- FeRuTiGe (F-43m, cubic): DFT (PBEsol) G_VRH 120.4 GPa, E_VRH 309.4 GPa, elastic modulus C11 407.8 GPa, elastic modulus C12 156.7 GPa, elastic modulus C44 117.0 GPa, polycrystalline Poisson's ratio ν (Hill average) 0.285
- Zr2SeTe3 (Pm), sheet, 2 layers: DFT (LDA) mean density of states in a window of roughly ±0.2 eV centred on EF 0.227 states/eV per atom
- FePtNi (C2), (001) surface, 10.6 Å film: DFT (r2SCAN) total magnetic moment per atom 1.43 μB per atom
- Zn2Cd2SSe3 (R3m, rhombohedral), arsenic-on-selenium substitution (As_Se) (next to 4 Zn), 1 of 12 replaced: PBEsol+D3(BJ) (remark: doubtful) net spin magnetisation per cell 0.431 μB, largest local spin magnetic moment μ_spin 0.132 μB
- aluminum diboride, (10-11)-oriented film, approximately 10 Å thick, with Mn on the outermost Al sites: DFT (PBEsol) electron work function 4.71 eV
- TaNb2MoGe8 (Pm): hybrid DFT (HSE06) mean density of states in a window of roughly ±0.4 eV centred on EF 0.364 states/eV per atom
- AuNiBaP (P4/nmm, tetragonal): PBEsol+DMFT largest local d moment surviving at long times in the paramagnet 0.081 μB, max. instantaneous d moment 0.992 μB, effective mass enhancement 1.159
- Be2SrPAs(1 0 0) (I4mm, tetragonal), 3.7 Å thick: DFT (r2SCAN) (remark: doubtful: the cells may differ in a second way, such as a distortion that only some of them made, so their differences needn't come from the stated change) EA 2.92 eV
- Mn2NbHf (P4/mmm, tetragonal): PBEsol+SOC mean density of states in a window of roughly ±0.2 eV centred on EF 0.776 states/eV per atom, largest local spin magnetic moment μ_spin 0.312 μB, highest atom-resolved orbital moment mL in absolute value 0.006 μB
- Sc4RuRh2Sn (R-3m), neutral Sn-on-Sc antisite (14-fold site), 32-atom cell: r2SCAN+SOC mean density of states in a window of roughly ±0.4 eV centred on EF 0.455 states/eV per atom
- CsRbPdSe2 (Imm2), (010) surface, 19.0 Å film: hybrid DFT (HSE06) EA 3.25 eV
- Co4Fe3CrMn3Si5 (R3m, rhombohedral): DFT (r2SCAN) (remark: doubtful) total magnetic moment per atom 0.69 μB per atom